Simulation summary

## Mo in Im-3m, interstitial oxygen atom, supercell size: 108 sites
r2SCAN results
remark: not checked against measurements
E$_{f}$(off-center O_Mo) − E$_{f}$(this site), with any replaced atom at its bulk chemical potential: 0.35 eV

## Ru in P63/mmc, interstitial N, 96-site supercell
r2SCAN results
remark: not checked against measurements
E$_{f}$(off-center N_Ru) − E$_{f}$(this site), with any replaced atom at its bulk chemical potential: 1.57 eV